With r2SCAN+rVV10, we obtain for K4ZnSb2 (#166) a mean atomic volume of 41.8 Å³/atom. Calculations on Te2Se (#156) with optB86b-vdW yield a crystal density of 6.32 g/cm3 and a formation energy ΔEcp relative to the most competing phases of 34 meV atom⁻¹. Calculations on Th4PdAg (I422) with r²SCAN yield a mean atomic volume of 27.3 Å³/atom. With r²SCAN, we obtain for RuOsSi2 (Fm-3m) a ΔEf of -0.50 eV atom⁻¹. Calculations on Sr2TcRh4B4 (#69) with PBEsol yield a crystal density of 7.78 g/cm3 and a density of states at the Fermi level of 0.60 per eV per atom. Calculations on ThIr3 (#221) with r²SCAN yield an intrinsic resistivity at 300 K of 8.5 μΩ cm. Calculations on LiSb3O4I2 (P1) with r²SCAN yield a mean atomic volume of 21.3 Å³/atom. With r2SCAN+rVV10, we obtain for KSbS2 (#15) (remark: without LO-TO splitting) a highest phonon wavenumber at q = 0 (without LO–TO splitting) of 331 cm-1. Calculations on Ni4MnO5 (R-3m) with r2SCAN+U yield a crystal density of 6.48 g/cm3 and a formation energy ΔEcp relative to the most competing phases of 7 meV atom⁻¹. With PBE, we obtain for MgOsSi (#129) a mean atomic volume of 17.1 Å³/atom. With HSE06, we obtain for MgTiNi2Bi2 (#122) a calculated band gap of 0.45 eV. Calculations on dipotassium diselenide (#176) with r2SCAN, from the optical spectrum yield a Drude plasma frequency of 2.28 eV. Calculations on Rb2GeCl6 (#186) with r²SCAN yield a calculated minimum direct band gap of 2.69 eV. Calculations on Zr6RuBiSe (#174) with r²SCAN yield a mean atomic volume of 21.2 Å³/atom. Calculations on SrRh2Bi2 (#139) with r²SCAN yield a ΔEf of -0.42 eV atom⁻¹. Calculations on Tc2AlSi2 (#139) with PBEsol yield an ωln of 24.6 meV, a London penetration depth λL in the clean limit of 65 nm, a clean-limit coherence length of 30 nm, a superconducting gap anisotropy on the Fermi surface of 70 % and a product λ⟨ω²⟩ of EPC constant and mean square phonon frequency of 555 meV². Calculations on Li2GeSe3 (#36) with HSE06 yield a calculated band gap of 2.59 eV. Calculations on SrCaTi2O6 (#63) with r2SCAN+rVV10 yield a mean atomic volume of 11.5 Å³/atom. With r2SCAN+rVV10, we obtain for LiZrPdTl (F-43m) a net spin moment of 0.00 μ_B/atom. With r2SCAN+rVV10, we obtain for AgHgAuS2 (#15) a mean atomic volume of 22.0 Å³/atom. With r2SCAN+D4, we obtain for aurous cyanide (#160) a net spin moment of 0.00 μ_B/atom. Calculations on GaTeI (#164) with r2SCAN+D4, averaged at 300 K yield a direction-averaged hole mass of 2.26 m_e. Calculations on LiFeO2 (Fd-3m) with r2SCAN+U yield a smallest separation ΔE_min to the next band for near-edge hole states of 0.00 eV, a mh* along the lightest direction of 2.92 m_e, a hole effective mass in the heaviest direction of 2.92 m_e, a splitting between the top two valence bands at the VBM of 0.00 eV, an absolute CBM offset between spin channels of 3.77 eV and an energy separation between the VBM and the opposite-spin valence band edge of 0.63 eV. Calculations on NiAs-type barium monoxide (#194) with DD-r2SCANH with spin-orbit coupling yield an Eg^dir − Eg (DD-r2SCANH) of 0.21 eV.